Calculated properties

- Sr2ScRh4Sb3 (space group P-4m2): DFT-r2SCAN intensity reflection coefficient at 450 nm 44 %, intensity reflection coefficient at 550 nm 42 %, intensity reflection coefficient at 633 nm 46 %, intensity reflection coefficient at 650 nm 47 %
- tetragonal Ca$_{2}$Ni$_{4}$As$_{3}$P (space group P$\bar{4}$m2, No. 115): DFT-r2SCAN intensity reflection coefficient at 450 nm 31 %, intensity reflection coefficient at 550 nm 44 %, intensity reflection coefficient at 633 nm 56 %, intensity reflection coefficient at 650 nm 58 %